Calculated properties

We ran HSEsol on a (100)-oriented ordered In0.2Ga0.8As surface (#44) (4.1 Å thin film) and found that its calculated E_g (direct) is 2.238 eV. As measured, In0.2Ga0.8As (alloy, F-43m) has a band gap of 1.13 eV (film, 300 K, direct; epitaxial single crystal on (100) GaAs, n = 1e17-1e18 cm-3, electroreflectance).
We ran DFT (PBE) on the (11-20) surface of Al4P3As (R3m) (3.9 Å film) and found that its avg. NN distance r_NN is 2.320 Å, its distance between the top and bottom atomic planes of the slab is 2.629 Å and its minimum distance between any two atoms is 2.300 Å.
We ran DFT (PBE) on a C-on-N substitution in Cu4SnN4 (#215) (1 in every 16 substituted) and found that its substitution energy E_sub is 1.1 eV.
When the (11-20) surface of ZrNbC2 (R-3m) (4.9 Å film) is calculated with DFT (PBE), the surface energy σ is 3.3 J/m².